Computed values

Q: What does r²SCAN give for LiAg2ScF6 (lithium silver scandium fluoride) [P21/c]?
A: The electrons per atom (filled shells, Ag 4d) is 10, the band centre from the valence band top (filled shells, Ag 4d) is -0.45 eV, the electrons per atom (filled shells, Sc 3d) is 1.1, the band centre from the valence band top (filled shells, Sc 3d) is -4.20 eV, the electrons per atom (filled shells, F 2p) is 5.7 and the band centre from the valence band top (filled shells, F 2p) is -3.50 eV.

Q: What does r²SCAN give for Sc4RhZn2In intermetallic [R-3m]?
A: The electrons per atom (filled shells, Sc 3d) is 2.0, the band centre from the Fermi level (filled shells, Sc 3d) is -1.84 eV, the electrons per atom (filled shells, Rh 4d) is 8.4, the band centre from the Fermi level (filled shells, Rh 4d) is -2.78 eV, the electrons per atom (filled shells, Zn 3d) is 9.9 and the band centre from the Fermi level (filled shells, Zn 3d) is -7.37 eV.

Q: What does r2SCAN+rVV10 give for LiGeSbF6 [P3]?
A: The electrons per atom (filled shells, Sb 5p) is 1.2, the band centre from the valence band top (filled shells, Sb 5p) is -4.34 eV, the electrons per atom (filled shells, F 2p) is 5.6 and the band centre from the valence band top (filled shells, F 2p) is -3.87 eV.

Task: estimate the r²SCAN result for BaPtWO6 [P312].
Answer: electrons per atom (filled shells, O 2p) 4.9 and band centre from the valence band top (filled shells, O 2p) -3.49 eV

Q: What does r²SCAN give for ScZrNiPt intermetallic [F-43m]?
A: The electrons per atom (filled shells, Sc 3d) is 1.8, the band centre from the Fermi level (filled shells, Sc 3d) is -2.76 eV, the electrons per atom (filled shells, Zr 4d) is 3.1, the band centre from the Fermi level (filled shells, Zr 4d) is -2.83 eV, the electrons per atom (filled shells, Ni 3d) is 8.9 and the band centre from the Fermi level (filled shells, Ni 3d) is -1.95 eV.

Q: What does r²SCAN give for Sr2Zn3Sn5 [Ibam]?
A: The electrons per atom (filled shells, Zn 3d) is 10, the band centre from the Fermi level (filled shells, Zn 3d) is -7.84 eV, the electrons per atom (filled shells, Sn 5s) is 1.7, the band centre from the Fermi level (filled shells, Sn 5s) is -7.46 eV, the electrons per atom (filled shells, Sn 5p) is 3.3 and the band centre from the Fermi level (filled shells, Sn 5p) is -3.02 eV.

Q: What does r²SCAN give for Y3Pd3Ga2 intermetallic [Cmcm]?
A: The electrons per atom (filled shells, Ga 4p) is 2.4 and the band centre from the Fermi level (filled shells, Ga 4p) is -2.56 eV.

Q: What does r²SCAN give for BaZnSi (barium zinc silicide) [Pmmm]?
A: The electrons per atom (filled shells, Ba 5p) is 6.0, the band centre from the Fermi level (filled shells, Ba 5p) is -13.61 eV, the electrons per atom (filled shells, Zn 3d) is 10, the band centre from the Fermi level (filled shells, Zn 3d) is -7.20 eV, the electrons per atom (filled shells, Si 3p) is 3.9 and the band centre from the Fermi level (filled shells, Si 3p) is -2.03 eV.

Task: estimate the r²SCAN result for La2Zn4Ga3Ge [P-4m2].
Answer: electrons per atom (filled shells, Ge 4p) 3.1 and band centre from the Fermi level (filled shells, Ge 4p) -3.28 eV

Task: estimate the r²SCAN result for BaPt5Si3 (barium platinum silicide) [Cmcm].
Answer: electrons per atom (filled shells, Ba 5p) 6.0, band centre from the Fermi level (filled shells, Ba 5p) -13.23 eV, electrons per atom (filled shells, Pt 5d) 9.0, band centre from the Fermi level (filled shells, Pt 5d) -3.93 eV, electrons per atom (filled shells, Si 3p) 2.9 and band centre from the Fermi level (filled shells, Si 3p) -4.44 eV

Q: What does r²SCAN give for Pd8BiTe2 (palladium bismuth telluride) [Cm]?
A: The electrons per atom (filled shells, Te 5s) is 1.7, the band centre from the Fermi level (filled shells, Te 5s) is -12.91 eV, the electrons per atom (filled shells, Te 5p) is 4.0 and the band centre from the Fermi level (filled shells, Te 5p) is -5.20 eV.

Task: estimate the r2SCAN+rVV10 result for SrAgSb2 [Pnma].
Answer: electrons per atom (filled shells, Ag 4d) 9.8, band centre from the Fermi level (filled shells, Ag 4d) -4.78 eV, electrons per atom (filled shells, Sb 5s) 1.8, band centre from the Fermi level (filled shells, Sb 5s) -9.00 eV, electrons per atom (filled shells, Sb 5p) 3.9 and band centre from the Fermi level (filled shells, Sb 5p) -2.19 eV